Computed values

Ge9Sn (No. 160)
functional: PBE
remark: doubtful: it includes the strain energy of another functional's geometry
ΔHf: 0.05 eV atom⁻¹

GaAlAs2 (No. 156)
functional: MACE-MPA-0 (machine-learned potential)
ΔHf: -0.42 eV atom⁻¹

InGaAl6N8 (C2/m)
functional: PBEsol
ΔHf: -0.96 eV atom⁻¹

PtCuAl (F-43m)
functional: rSCAN
ΔHf: -0.29 eV atom⁻¹

Al2RuFeO6 (No. 146)
functional: r2SCAN
remark: doubtful: it includes the strain energy of another functional's geometry
ΔHf: -2.25 eV atom⁻¹

InGa2P2As (No. 44)
functional: PBEsol
ΔHf: -0.29 eV atom⁻¹

Y2GeSiO7 (No. 8)
functional: SevenNet-0+D3(BJ) (machine-learned potential)
ΔHf: -3.01 eV atom⁻¹

NbTaN2 (P-6m2)
functional: PBE
ΔHf: -1.17 eV atom⁻¹

Pd4VSi (No. 59)
functional: MACE-MPA-0 (machine-learned potential)
remark: not the ground state
ΔHf: -0.33 eV atom⁻¹

InB3N4 (No. 25)
functional: LDA
remark: doubtful: it includes the strain energy of another functional's geometry
ΔHf: -0.50 eV atom⁻¹

CrGe2Se3 (No. 71)
functional: r2SCAN
remark: doubtful: it includes the strain energy of another functional's geometry
ΔHf: -0.29 eV atom⁻¹

B4N3P (No. 44)
functional: PBEsol+D3(BJ)
remark: doubtful: it includes the strain energy of another functional's geometry
ΔHf: -0.53 eV atom⁻¹

Ga4Sb3P (No. 215)
functional: LDA
remark: doubtful: it includes the strain energy of another functional's geometry
ΔHf: -0.16 eV atom⁻¹

B2NSb (R3m)
functional: BLYP
remark: doubtful: it includes the strain energy of another functional's geometry
ΔHf: 0.68 eV atom⁻¹

ScInN2 (No. 166)
functional: vdW-DF-cx
remark: doubtful: it includes the strain energy of another functional's geometry
ΔHf: -1.23 eV atom⁻¹

SnO2 (No. 154)
functional: PW91
ΔHf: -1.28 eV atom⁻¹
measured: SnO2 (rutile, P42/mnm): formation enthalpy -138.8 kcal/mol

CuGaSTe (No. 38)
functional: PBEsol
ΔHf: -0.32 eV atom⁻¹

Fe2CoNi (No. 156)
functional: PBE
ΔHf: 0.06 eV atom⁻¹

SrGeN2 (No. 129)
functional: MACE-MPA-0 (machine-learned potential)
ΔHf: -0.42 eV atom⁻¹

Co3Ni3P2As4 (Cm)
functional: PBEsol
ΔHf: -0.43 eV atom⁻¹

Sc2O2Te (I4/mmm)
functional: PW91
remark: doubtful: it includes the strain energy of another functional's geometry
ΔHf: -2.78 eV atom⁻¹

LaAs2FeO6 (No. 160)
functional: PBEsol
ΔHf: -1.73 eV atom⁻¹

A-site-ordered perovskite CaCu3V4O12
functional: WC
remark: doubtful: it includes the strain energy of another functional's geometry
ΔHf: -2.14 eV atom⁻¹

TaMoS3Se (No. 156)
functional: PET-OMat-S (machine-learned potential)
remark: doubtful: it includes the strain energy of another functional's geometry
ΔHf: -0.86 eV atom⁻¹

NaMn2InS4 (I-42m)
functional: PBE
ΔHf: -0.73 eV atom⁻¹

NbSbO5 (No. 9)
functional: r2SCAN
remark: doubtful: it includes the strain energy of another functional's geometry
ΔHf: -2.23 eV atom⁻¹

MgGa2O4 (No. 160)
functional: PBE
ΔHf: -2.12 eV atom⁻¹

Hg6S4SeTe (P3m1)
functional: MS2
remark: doubtful: it includes the strain energy of another functional's geometry
ΔHf: -0.11 eV atom⁻¹

Pd2Cd (No. 194)
functional: PET-MAD-S 1.6 (machine-learned potential)
ΔHf: -0.23 eV atom⁻¹

Rb2SrPbBr6 (No. 14)
functional: PET-OMat-S (machine-learned potential)
ΔHf: -1.78 eV atom⁻¹

GaBNP (Pmm2)
functional: vdW-DF-C09
remark: doubtful: it includes the strain energy of another functional's geometry
ΔHf: 0.40 eV atom⁻¹

Cd3STe2 (No. 119)
functional: LDA
remark: doubtful: it includes the strain energy of another functional's geometry
ΔHf: -0.40 eV atom⁻¹